Calculated properties

Crystal; Symmetry; Case; Functional; Remark; net spin moment [μB/atom]; observed
VFe; Pm-3m; -1.5% biaxial strain in the (001) plane; DFT (LDA); -; 0.3; unstrained VFe (CuZn type, Pm-3m): saturation moment per atom = 0.49 μB (0 K, ordered state)
Pb2V2Te5; P-3m1; -; DFT-PBE; -; 0.5; -
tetragonal CoFe2Pd; P4/mmm; using the Fe2CoNi cell parameters; DFT-PBEsol; doubtful; 1.6; -
tetragonal FeO6Sr2Ta; P4/mmm; +1.6% axial strain in the [100] direction; DFT-PBEsol; -; 0.3; -
monoclinic Co2Fe2NiPd3; P2/m; -; DFT-PBEsol; -; 1.4; -
RbFeSe2O8; P321; -; PBE+U; -; 0.4; -
rhombohedral Ge4IrMn6; R-3m; -; DFT-PBE; -; 1.4; -
PtPd4CoSi3; Pm; +4.5% shear strain between [001] and [010]; DFT-PBEsol; -; 0.1; -
monoclinic Mn2O7SW; P2_1; -; DFT (r2SCAN); -; 0.0; -
Ca4Ni2O7; Cmce; -; DFT (r2SCAN); -; 0.2; -
tetragonal NiO; P4/mmm; using the SnO cell parameters; rev-vdW-DF2; -; 0.6; -
tetragonal CoFe3Te4; P-4m2; (001) plane strained biaxially by -3%; rev-vdW-DF2; -; 0.7; -